When CsRbAgAs [P21/m] is calculated with hybrid DFT (HSE06), the volumetric mass density is 4.654 g cm⁻³, the avg. NN distance r$_{NN}$ is 3.101 angstrom, the unit cell dimension a is 6.675 angstrom, the lattice constant b is 6.404 angstrom, the length of lattice vector c is 6.978 angstrom and the conventional-cell β is 106.3 deg.
We ran DFT (PBEsol) on orthorhombic InGaSTe [Ima2, no. 46] (remark: without LO-TO splitting) and found that its highest phonon wavenumber at q = 0 (without LO–TO splitting) is 297 cm⁻¹.